Calculated properties

crystal, symmetry, case, method, remark, result
Bi3Ca5, P63/mcm, "As_Bi defect, 1 out of 12", DFT-LDA, -, D(E) averaged from about 0.4 eV below to about 0.4 eV above EF 0.324 states/eV per atom
BiYLa, P4/nmm, -, BEEF-vdW, doubtful: it includes the strain energy of another functional's geometry, E_f -0.67 eV per atom
ordered RhAsTe0.5Se0.5, P21, -, r2SCAN meta-GGA, doubtful, hole effective mass (harmonic mean over directions) 0.316 m_e
AlCuF6, R-3, "(11-20) facet, 9.7 Å slab", HSE06 hybrid DFT, -, calculated energy band gap 2.20 eV
Pb3MgZnSn3S8, Cm, -, r2SCAN meta-GGA, doubtful: it includes the strain energy of another functional's geometry, E_f -0.65 eV per atom
Cd2HgO3, R-3m, "Au substituting for Cd, 1 in 8", GGA-PBEsol, -, calculated HOMO-LUMO gap 0.000 eV
CrPt6Au, P4/mmm, "Ga substituting for Pt (next to 4 Au and 8 Pt), 1 in 24", r2SCAN meta-GGA, doubtful, net μ_spin per cell 10.53 Bohr magnetons
GaCu2PdSc4, R-3m, "(10-10) facet, 4.0 Å slab", r2SCAN meta-GGA, -, surface energy σ 1.52 J m⁻²
AlPd8, I4/mmm, -, LAK, doubtful: it includes the strain energy of another functional's geometry, E_f -0.22 eV per atom
Ga2AuPd2, P4/mbm, "(100) facet, 10.7 Å slab", GGA-PBEsol, doubtful, D(E) averaged from about 0.2 eV below to about 0.2 eV above EF 0.474 states/eV per atom
RhIr2, I4/mmm, "(110) facet, 9.5 Å slab", r2SCAN meta-GGA, -, average nearest-neighbour interatomic distance 2.643 Å; slab thickness between the outermost nuclei 7.540 Å; shortest nearest-neighbor distance 2.617 Å
ordered Ba0.8Sr0.2Au, P4/mmm, "(110) facet, 8.3 Å slab", GGA-PBEsol, -, surface energy σ 0.54 J m⁻²